Os3Te2Se6 (space group R-3) by DFT (r2SCAN) (remark: the magnetic order is undecided) => magnetic moment 0.00 μB per atom
Zr4InAl3C5Bi2 (space group P-6m2) by DFT (r2SCAN) => magnetic moment 0.00 μB per atom
CuGeSiO5 (space group P21/m) by r2SCAN+U+rVV10 => magnetic moment 0.00 μB per atom
LiScTe2 (space group P3m1) by DFT (r2SCAN) => magnetic moment 0.00 μB per atom
Mg8Cd8Zn15SiTe32 (space group P-4) by HSEsol => magnetic moment 0.00 μB per atom
TaNi2Os (space group P4/mmm) by DFT (r2SCAN) (remark: the magnetic order is undecided) => magnetic moment 0.11 μB per atom
Mg3ZnBeTe5 (space group P21) by r2SCAN+rVV10 => magnetic moment 0.00 μB per atom
MgBe19S20 (space group Cc) by DFT (r2SCAN) => magnetic moment 0.00 μB per atom
CaTbFeCoSi4 (space group P21/m) by DFT (r2SCAN) (remark: 4f moments left out) => magnetic moment 0.00 μB per atom
Pb2CrO4 (space group P42/mbc) by DFT (r2SCAN) => magnetic moment 0.29 μB per atom
CdCoS2 (space group I-42d) by r2SCAN+rVV10 => magnetic moment 0.00 μB per atom
Mg4TiTaN6 (space group C2) by DFT (r2SCAN) => magnetic moment 0.00 μB per atom
ScV7O19 (space group R-3) by DFT (r2SCAN) => magnetic moment 0.00 μB per atom
Na2Zn11S12 (space group P-4m2) by r2SCAN+rVV10 => magnetic moment 0.00 μB per atom
Sr2Ge4TeO12 (space group P4/nbm) by DFT (r2SCAN) => magnetic moment 0.00 μB per atom
Hf15Pb6C10 (space group C2/m) by DFT (r2SCAN) => magnetic moment 0.00 μB per atom
Sr7ZnSn8O24 (space group P-4m2) by r2SCANh => magnetic moment 0.00 μB per atom
beta-SeO2 by r2SCAN+rVV10 => magnetic moment 0.00 μB per atom
La4Sn3 (space group I-43d) by DFT (r2SCAN) => magnetic moment 0.00 μB per atom
Ba2GaTaO6 (space group Fm-3m) by PBE0 => magnetic moment 0.00 μB per atom
Zr15C13O4 (space group P-3m1) by DFT (r2SCAN) => magnetic moment 0.00 μB per atom
Ti2TaCN2 (space group Pmmn) by DFT (r2SCAN) => magnetic moment 0.00 μB per atom
Ti2Te3 (space group Cm) by DFT (PBEsol) (remark: the magnetic order is undecided) => magnetic moment 0.03 μB per atom
Ti2AgHg (space group P4/nmm) by DFT (r2SCAN) => magnetic moment 0.00 μB per atom